Task: estimate the DFT-r2SCAN result for Al3Ga2Ti3 [Pmmm, No. 47].
Answer: states at the Fermi level per eV per atom of its element (Ti 3d) 0.90, states at the Fermi level per eV per atom of its element (Ga 4s) 0.009, states at the Fermi level per eV per atom of its element (Ga 4p) 0.11 and states at the Fermi level per eV per atom of its element (Al 3p) 0.13

Task: estimate the DFT-r2SCAN result for Ca3Ir2As3 [Cmcm].
Answer: states at the Fermi level per eV per atom of its element (Ca 3d) 0.28, states at the Fermi level per eV per atom of its element (Ir 5d) 0.65, states at the Fermi level per eV per atom of its element (As 4s) 0.026 and states at the Fermi level per eV per atom of its element (As 4p) 0.37

Task: estimate the DFT-r2SCAN result for RuLuB4 [Pbam, No. 55].
Answer: states at the Fermi level per eV per atom of its element (Lu 5d) 0.11, states at the Fermi level per eV per atom of its element (Lu 4f) 0.004, states at the Fermi level per eV per atom of its element (Ru 4d) 0.40 and states at the Fermi level per eV per atom of its element (B 2p) 0.074

Q: What does DFT-r2SCAN give for Zn16PdCa2 [R3m, No. 160]?
A: The states at the Fermi level per eV per atom of its element (Ca 3d) is 0.63, the states at the Fermi level per eV per atom of its element (Pd 4d) is 0.18 and the states at the Fermi level per eV per atom of its element (Zn 3d) is 0.008.

Task: estimate the DFT-r2SCAN result for Sn2Ni9Cr [P4/mmm, No. 123].
Answer: states at the Fermi level per eV per atom of its element (Cr 3d) 1.13, states at the Fermi level per eV per atom of its element (Ni 3d) 0.69, states at the Fermi level per eV per atom of its element (Sn 5s) 0.029 and states at the Fermi level per eV per atom of its element (Sn 5p) 0.18

Task: estimate the DFT-r2SCAN result for Pd2Mg3Sr [P6/mmm, No. 191].
Answer: states at the Fermi level per eV per atom of its element (Sr 4d) 0.77 and states at the Fermi level per eV per atom of its element (Pd 4d) 0.15

Q: What does r²SCAN+rVV10 give for CsCl-type thulium antimonide?
A: The states at the Fermi level per eV per atom of its element (Tm 5d) is 0.47, the states at the Fermi level per eV per atom of its element (Sb 5s) is 0.011 and the states at the Fermi level per eV per atom of its element (Sb 5p) is 0.34.

Task: estimate the DFT-r2SCAN result for AuAg2Mg [F-43m, No. 216].
Answer: states at the Fermi level per eV per atom of its element (Ag 4d) 0.035 and states at the Fermi level per eV per atom of its element (Au 5d) 0.051

Q: What does DFT-r2SCAN give for NbZrSi2 [Pmc21, No. 26]?
A: The states at the Fermi level per eV per atom of its element (Zr 4d) is 0.57, the states at the Fermi level per eV per atom of its element (Nb 4d) is 0.84 and the states at the Fermi level per eV per atom of its element (Si 3p) is 0.12.

Q: What does DFT-r2SCAN give for Ti2Zr2SbAs [I4mm, No. 107]?
A: The states at the Fermi level per eV per atom of its element (Zr 4d) is 0.49, the states at the Fermi level per eV per atom of its element (Ti 3d) is 0.94, the states at the Fermi level per eV per atom of its element (Sb 5s) is 0.004, the states at the Fermi level per eV per atom of its element (Sb 5p) is 0.046, the states at the Fermi level per eV per atom of its element (As 4s) is 0.004 and the states at the Fermi level per eV per atom of its element (As 4p) is 0.042.

Task: estimate the DFT-r2SCAN result for Ir2Fe [Cmcm, No. 63].
Answer: states at the Fermi level per eV per atom of its element (Fe 3d) 0.64 and states at the Fermi level per eV per atom of its element (Ir 5d) 0.79

Task: estimate the DFT-r2SCAN result for CoZr2As [P21/m, No. 11].
Answer: states at the Fermi level per eV per atom of its element (Zr 4d) 0.68, states at the Fermi level per eV per atom of its element (Co 3d) 0.63, states at the Fermi level per eV per atom of its element (As 4s) 0.010 and states at the Fermi level per eV per atom of its element (As 4p) 0.12

Task: estimate the DFT-r2SCAN result for φ-Al10Mn3.
Answer: states at the Fermi level per eV per atom of its element (Mn 3d) 0.63 and states at the Fermi level per eV per atom of its element (Al 3p) 0.18

Task: estimate the DFT-r2SCAN result for Au3Ni [P4/mmm, No. 123].
Answer: states at the Fermi level per eV per atom of its element (Ni 3d) 0.42 and states at the Fermi level per eV per atom of its element (Au 5d) 0.036

Task: estimate the DFT-r2SCAN result for In3ZnCo2Sc3 [P-6, No. 174].
Answer: states at the Fermi level per eV per atom of its element (Sc 3d) 0.82, states at the Fermi level per eV per atom of its element (Co 3d) 0.89, states at the Fermi level per eV per atom of its element (Zn 3d) 0.008, states at the Fermi level per eV per atom of its element (In 5s) 0.025 and states at the Fermi level per eV per atom of its element (In 5p) 0.49

Q: What does DFT-r2SCAN give for Sn4PtPd15 [P4/mmm, No. 123]?
A: The states at the Fermi level per eV per atom of its element (Pd 4d) is 0.35, the states at the Fermi level per eV per atom of its element (Pt 5d) is 0.66, the states at the Fermi level per eV per atom of its element (Sn 5s) is 0.041 and the states at the Fermi level per eV per atom of its element (Sn 5p) is 0.14.

Task: estimate the DFT-r2SCAN result for Mo2WV5 [Pbam, No. 55].
Answer: states at the Fermi level per eV per atom of its element (V 3d) 0.85, states at the Fermi level per eV per atom of its element (W 5d) 0.36 and states at the Fermi level per eV per atom of its element (Mo 4d) 0.39

Task: estimate the DFT-r2SCAN result for Au2RhCa8 [C2/m, No. 12].
Answer: states at the Fermi level per eV per atom of its element (Ca 3d) 0.55, states at the Fermi level per eV per atom of its element (Rh 4d) 0.14 and states at the Fermi level per eV per atom of its element (Au 5d) 0.031

Q: What does DFT-r2SCAN give for Ir4Ru3Fe [C2/m, No. 12]?
A: The states at the Fermi level per eV per atom of its element (Fe 3d) is 0.64, the states at the Fermi level per eV per atom of its element (Ru 4d) is 1.06 and the states at the Fermi level per eV per atom of its element (Ir 5d) is 0.69.

Task: estimate the DFT-r2SCAN result for CuY2P [Amm2, No. 38].
Answer: states at the Fermi level per eV per atom of its element (Y 4d) 0.73, states at the Fermi level per eV per atom of its element (Cu 3d) 0.092 and states at the Fermi level per eV per atom of its element (P 3p) 0.061

Task: estimate the DFT-r2SCAN result for Fe4MnSiB2 [I4/mcm, No. 140].
Answer: states at the Fermi level per eV per atom of its element (Mn 3d) 0.45, states at the Fermi level per eV per atom of its element (Fe 3d) 0.68, states at the Fermi level per eV per atom of its element (Si 3p) 0.18 and states at the Fermi level per eV per atom of its element (B 2p) 0.17

Task: estimate the r²SCAN+rVV10 result for La6Sb3Se2S [C2/m, No. 12].
Answer: states at the Fermi level per eV per atom of its element (La 5d) 0.62, states at the Fermi level per eV per atom of its element (La 4f) 0.12, states at the Fermi level per eV per atom of its element (Sb 5s) 0.002, states at the Fermi level per eV per atom of its element (Sb 5p) 0.10, states at the Fermi level per eV per atom of its element (Se 4p) 0.055 and states at the Fermi level per eV per atom of its element (S 3p) 0.045

Task: estimate the DFT-r2SCAN result for ZnCuTiHf [F-43m, No. 216].
Answer: states at the Fermi level per eV per atom of its element (Hf 5d) 0.85, states at the Fermi level per eV per atom of its element (Ti 3d) 1.16, states at the Fermi level per eV per atom of its element (Cu 3d) 0.14 and states at the Fermi level per eV per atom of its element (Zn 3d) 0.014

Q: What does DFT-r2SCAN give for Ga2IrSr [Cmcm, No. 63]?
A: The states at the Fermi level per eV per atom of its element (Sr 4d) is 0.36, the states at the Fermi level per eV per atom of its element (Ir 5d) is 0.49, the states at the Fermi level per eV per atom of its element (Ga 4s) is 0.057 and the states at the Fermi level per eV per atom of its element (Ga 4p) is 0.41.